Computed values

| crystal | symmetry | method | result |
|---|---|---|---|
| SnPbTl$_{2}$F$_{6}$ | P1 | DFT (r2SCAN) | CB effective mass m$_{n}$* within the layers 1.1 m0; density of states effective mass for electrons 1.6 m0; 300 K effective density of conduction-band states N$_{C}$ 5.1e+19 cm⁻³; gap to the next-higher conduction band 0.29 eV; effective hole mass 2.3 m0; hole mass m$_{h}$ along the layers 2.9 m0 |
| Sc2GeBr2 | R-3m | r2SCAN+rVV10 | V$_{zz}$ at the Sc nucleus 0.185 ×10²¹ V/m²; asymmetry parameter η of the Sc EFG tensor 0.00; magnitude of C$_{Q}$(Sc) 0.987 MHz; highest-frequency Sc NQR line 0.211 MHz; V$_{zz}$ at the Ge nucleus -1.76 ×10²¹ V/m²; asymmetry parameter η of the Ge EFG tensor 0.00 |